Cu₂O(100) with 5.6×10¹⁴ cm⁻² bridging OH (copper native oxide model), tetrakis(dimethylamido)hafnium adsorbed on a full inhibitor layer of acetic acid (bound by AcOH + OH* → C2H3O2* + H2O; 5.6 per nm²), 1.43 nm² supercell; HSE06-D3(BJ)//r2SCAN+rVV10 (remark: not checked against measurements); molecular ΔE_ads (negative for binding) -0.33 eV
interstitial H near the interface of Si3N4 on the polar faces of GaN, 1.8 Å into the amorphous Si3N4 from interface 2, the N face, (000-1), of GaN against Si3N4, bonded to 1 N at charge +1, bonded to 1 Si at charge -1; DFT-HSE06 (remark: one site in one model; its depth differs with its charge); total spin moment in charge state -1 0.00 Bohr magnetons; length of the shortest bond formed by the H atom, with Si, charge state -1 1.437 Å; IAO atomic charge of H for the defect in charge state -1 -0.17 e
clean W-terminated WC(0001) surface with an adsorbed Ag_5 cluster, most favorable adsorption geometry found, cluster unreacted with the surface; RPBE (remark: the same calculation in r2SCAN+rVV10 missed its lab check); average adatom–adatom binding energy per atom of the cluster, isolated-adatom reference (positive = attractive) -0.01 eV; per-atom energy with the bulk metal as zero -0.15 eV; Eb/n relative to isolated gas-phase atoms (positive = bound) 2.17 eV; E_frag (3 + 2 atoms, fragments adsorbed) 0.18 eV
non-crystalline InGaZnO₄ formed by cooling at 3 kelvin per picosecond, Zn atom (neighbours O at 1.99, 2.01 and 2.01 Å; H at 1.65 Å; nearest metal Zn at 2.80 Å; 1.65 Å from the defect) at interstitial H (charge -1; as H on metal; nearest metals Zn at 1.7 Å, In at 2.0 Å, Ga at 2.4 Å, Zn at 3.0 Å and Ga at 3.1 Å); LAK on r2SCAN geometries (remark: such values missed their lab check; a learned potential made the glass; usually not the lowest form at this charge); ⁶⁷Zn quadrupole coupling constant (C_Q) 8.8 MHz; asymmetry ηQ of the quadrupole coupling tensor 0.53
cubic silicon (Si) in Fd3̄m, [210] tensile deformation with full transverse and shear relaxation; DFT-PBEsol; σ_true (tension, ε = 1%) 1.44 GPa; σ_true (tension, ε = 2.5%) 3.51 GPa; σ_true (tension, ε = 5%) 6.85 GPa; σ_true (tension, ε = 7.5%) 9.90 GPa; σ_true (tension, ε = 10%) 12.5 GPa; σ_true (tension, ε = 12.5%) 14.7 GPa
loss of the CH₃C(O)CC(CH₃)O ligand from adsorbed Ir(CH₃C(O)CC(CH₃)O)(CO)₂, giving Ir(CO)₂* + CH₃C(O)CC(CH₃)O*, on Ir(111); RPBE//rev-vdW-DF2 (remark: this method puts whole depositions too far uphill); ΔE of reaction with adsorbates at infinite separation -0.28 eV
decomposition of chemisorbed or physisorbed CHNH to surface-bound HCN and H on Ni/Si-terminated NiSi(111); rev-vdW-DF2; r(N···H) of the scissile bond in the transition structure 1.45 Å; magnitude of the TS imaginary frequency with the slab atoms held fixed 1042 cm-1; q_Bader(ads) at the TS -1.34 e; zero-point vibrational energy correction to the forward reaction barrier -0.23 eV
Heusler ScNi2Sn in Fm-3m, r2SCAN structure; DFT-PBEsol; average Fermi velocity 3.97 ×10⁵ m/s
freestanding (1̄11)-oriented monoclinic HfO₂ (P21/c) thin film with a thickness of 5 cation layers, 1 HCl adsorbed on each surface per 44 Å² cell; r2SCAN+rVV10 (remark: not checked against measurements); average Bader charge on the cations of cation plane 1, counting inwards from the surface (mean of the two sides) 2.64 e; average Bader charge on the cations of cation plane 2, counting inwards from the surface (mean of the two sides) 2.66 e; average Bader charge on the cations of cation plane 3, counting inwards from the surface (mean of the two sides) 2.65 e
adsorption system of SiH₄ on hydroxylated Y₂O₃(111) (bixbyite), 3.1 bridging OH nm^-2, adsorbed without dissociation, 0.52/nm²; ωB97M-V//r2SCAN+rVV10 (remark: not checked against measurements); adsorbate binding energy Eb (more negative = stronger binding) -0.88 eV
Cu3Au-type ZrIr₃; DFT-r2SCAN (remark: not checked against measurements); ρ₀ × λ, isotropic constant electron mean free path 8.41 ×10⁻¹⁶ Ω m²
gaseous Fe(CO)4⁺, doublet, cation of: tetracarbonyliron; ωB97M-V//ωB97X-D3(BJ) (remark: a ground state's spin is unsure); electronic energy difference E(quartet) − E(doublet) -0.05 eV
Mo(110), with half a layer of O in threefold hollows (2×1), surface O atom (bonded to 3 Mo, and to Ta of the adsorbate; 0.1 Å above the adsorbate-free surface's top heavy atom; one of 2 alike) beside reacted TaCl5 (split into Cl4Ta (on Mo and O) and Cl (on Mo)), coverage 0.89 per nm²; PBEsol ΔSCF on r2SCAN+rVV10 geometries (remark: its lab check passed, but had no case like this; other products may be lower); binding energy of the O 1s photoemission line (zero at the Fermi level, calibrated using one measured line) 531.40 eV
hydroxylated (101) surface of α-cristobalite SiO₂, 4.9 OH nm⁻², all single silanols, reaction O-W(NtBu)2(NMe2)* + H2O → O-W(NtBu)2(OH)* + HNMe2 (co-reactant's ligand exchange; following O-H* + W(NtBu)2(NMe2)2 → O-W(NtBu)2(NMe2)* + HNMe2; the grafted W is bonded to one O of the surface), 1.63 nm² surface cell; transition-state theory on HSE06-D3(BJ)//r2SCAN+rVV10 (remark: r2SCAN+rVV10 missed its lab check on barriers; the products lie above the transition state); log k (base 10, s⁻¹) referenced to the adsorbed state, T = 300 °C 6.4; log k (base 10, s⁻¹) referenced to the adsorbed state, T = 400 °C 7.2
aqueous cleavage of the Sn-O bond of Sn(OH)3-OIn(OH)2(H2O) (a cluster model of an oxide of In, Ga, Zn or Sn, such as IGZO or ITO) by F⁻, 1 M etchant, 3 more waters treated explicitly, bond from the metal to the incoming group forms first; PBE0-D3(BJ)/SMD//B3LYP-D4 (remark: this method missed its lab check; includes the metal's uptake of water; the metal may hold too few waters; forms with a further bridge, which can be much lower, were left out); Gibbs energy change ΔG for forming the prereaction complex from the separated reactants at 25 °C -42.4 kJ mol⁻¹; ΔG of TS1 for Sn-F bond formation at 25 °C with respect to the separate reactants -20.0 kJ mol⁻¹; intermediate free energy referenced to the free reactants (bond not yet broken, entering group other than water bonded to the metal, 25 °C) -74.4 kJ mol⁻¹; Gibbs free energy of TS2 (Sn–O bond cleavage) relative to the separated reactants at 25 °C -37.0 kJ mol⁻¹; relative Gibbs energy of the post-reaction complex (25 °C, separated reactants as zero) -44.5 kJ mol⁻¹
hydroxylated monoclinic ZrO₂ (1̄11) facet with 4.5 μ-OH groups per nm², surface Zr atom (bonded to 6 O, and to O of the adsorbate; 1.8 Å below the adsorbate-free surface's top heavy atom) beside intact adsorbed MoO2Cl2, θ = 0.75 nm⁻²; PBEsol ΔSCF on r2SCAN+rVV10 geometries (remark: its lab check passed, but had no case like this; a bond of the surface opens; less sure for a transition metal in a compound); Zr 3d5/2 relative binding energy (substrate line set to zero) 0.11 eV
amorphous In-Ga-Zn oxide (In:Ga:Zn = 4:1:1), In atom (bonded to 5 O at 2.05 to 2.30 Å), defect-free, quenched sample 1; HSE06 on r2SCAN geometries (remark: such values missed their lab check, which had only other elements; a learned potential made the glass); ¹¹⁵In quadrupolar coupling constant C_Q 122 MHz
a free-standing (001) film of 2 cation layers cut from brookite (Pbca) TiO2, indexed on a 9.2 × 5.4 × 5.1 Å cell, bare; r2SCAN+rVV10 (remark: not checked against measurements; the film left that phase as it relaxed, and what it became depends on the search); surface excess energy per unit area relative to the parent crystal, averaged over both sides 0.954 J/m^2; magnitude of the vacuum potential step across the slab 0.00 eV
the gas-phase reaction Al(hfac)(CH3)2 → Al(hfac)(CH3) + CH3, hfac: hexafluoroacetylacetonate; rev-vdW-DF2//PBE0-D3(BJ) (remark: not checked against measurements); reaction enthalpy ΔrH at T = 298 K 252.0 kJ mol⁻¹
OH-containing amorphous SiO₂ (OH/Si molar ratio 1/6, cell composition Si₃₆O₇₅H₆), reaction Si-O + HCl → Si-Cl + H-O of one molecule with one Si-O bond, single 1.61 Å bond picked for low TS energy, attacked Si 4-fold coordinated by O, leaving O 2-fold coordinated by Si, bond angle at that O 140°; r2SCAN+rVV10 (remark: not checked against measurements; the glass is a bond-switching model); energy of the pre-reaction complex relative to the gas-phase molecule and the bare glass -0.48 eV
Mo3Si in Pm-3n, (100) surface, outer planes as cut: Mo2Si/Mo/Mo2Si/Mo at depths of 0.0/1.2/2.4/3.7 Å; rev-vdW-DF2 (remark: not checked against measurements); vacuum work function 4.8 eV
scission of chemisorbed Rh(CO) into adsorbed Rh and adsorbed CO on Al/Rh-terminated RhAl(110); rev-vdW-DF2; r(Rh···C) of the scissile bond in the transition structure 2.50 Å; magnitude of the TS imaginary frequency with the slab atoms held fixed 147 cm-1; q_Bader(ads) at the TS -1.20 e; zero-point vibrational energy correction to the forward reaction barrier -0.03 eV
non-crystalline In–Ga–Zn oxide with [In]:[Ga]:[Zn] = 1:1:2, Zn atom (bonded to 4 O; 3.69 Å from the defect) at an O vacancy holding one H (charge -1; as H on metal; the missing O was bonded to 2 In and 2 Zn; nearest metals Zn at 1.6 Å, In at 1.9 Å, Zn at 2.3 Å, In at 2.8 Å and Zn at 3.5 Å); HSE06 on r2SCAN geometries (remark: such values missed their lab check; a learned potential made the glass; metals trap two of the electrons, and in HSE06 such forms are almost never as stable as charge +1); ⁶⁷Zn quadrupole coupling constant (C_Q) 15.4 MHz
bare Ru(0001), reaction SiMe2Cl2 → SiC2H6* + Cl* + Cl* (SiMe2Cl2 = dichlorodimethylsilane), 1.01 nm² cell, gas at 10 Pa; transition-state theory on optB88-vdW//r2SCAN+rVV10 (remark: r2SCAN+rVV10 missed its lab check on sticking probabilities; with estimated vibrations); log10(k/s⁻¹) from the adsorbed state at 250 °C 7.4
gas-phase dissociation MoCl2(NMe2) → MoCl(NMe2) + Cl; PBE0-D3(BJ)//ωB97X-D3(BJ) (remark: not checked against measurements); BDE at 0 K 4.30 eV
clean α-Al₂O₃(0001) slab, C atom (bonded to 3 H and C; one of 4 alike) of intact adsorbed Si(OEt)4, θ = 0.73 nm⁻²; HSE06 ΔSCF on r2SCAN+rVV10 geometries (remark: not checked against measurements); core-level C 1s binding-energy shift (relative to C bonded to 3 H and C in gaseous Si(OEt)4) 0.67 eV
TiO₂ in the α-PbO₂ structure with 2 Ti replaced by Hf in a cell of 8 formula units, one quasi-random cell, stress-free, space group Pc; r2SCAN+rVV10 (remark: not checked against measurements; the α-PbO2-type cell's phonons weren't tested); average Ti bond length 1.939 Å; Ti-site ECoN 5.4; average Hf bond length 2.063 Å; Hf-site ECoN 5.9
Ni-substituted m-phase HfO₂ (P21/c) with a Ni cation fraction of 9.38% and a compensating O-vacancy fraction of 4.69%, σ = 0, single SQS configuration, Hf₂₉Ni₃O₆₁; r2SCAN+rVV10 (remark: not checked against measurements); shortest axis of the pseudocubic unit cell 5.107 Å; intermediate pseudocubic lattice constant 5.133 Å; longest pseudocubic lattice parameter 5.276 Å
gaseous ZrCl3(StBu), name: (tert-butanethiolato)trichlorozirconium; ωB97X-D3(BJ); Hirshfeld charge of the zirconium atom 0.56 e; least positive Hirshfeld partial charge among the chlorine atoms -0.19 e; most positive Hirshfeld charge on a single Cl atom -0.16 e; Hirshfeld charge on the tert-butanethiolato ligand -0.03 e
Ru substituting for Al at the Σ5 (310)[001] symmetric tilt grain boundary in CsCl-type RuAl, 1.18 solute atoms per nm²; DFT-r2SCAN (remark: not checked against measurements); segregation energy relative to the equivalent site in bulk RuAl (negative if bound), most stable site -0.43 eV
reaction Cu(dmap)2* → Cu(dmap)* + dmap* on Al-terminated θ-CuAl2(001) precovered with 5.5 CH3 per nm², 1.83 nm² cell, dmap: 1-dimethylamino-2-propoxide; harmonic transition-state theory on RPBE//rev-vdW-DF2 (remark: the surface itself rearranges; the layer rearranges into a higher form than its reference, and a lower one may exist; may be too fast, as any rise to the separated fragments isn't counted); lg(k_fwd/s⁻¹) at 200 °C 10.9; lg(k_fwd/s⁻¹) at 300 °C 11.1; lg(k_fwd/s⁻¹) at 400 °C 11.3; common logarithm of the reaction probability per surface collision from the gas phase at 300 °C, layer blocking not included -4.3
interstitial oxygen in amorphous indium gallium zinc oxide (In:Ga:Zn = 3:1:1), mean over sites, Fermi level at the conduction band minimum, against ½O₂; DFT-r2SCAN (remark: a learned potential made the glass; not checked against measurements, and a related check on crystals missed); formation energy of the defect in the 0 charge state 0.67 eV; formation energy of the defect in the -2 charge state -0.30 eV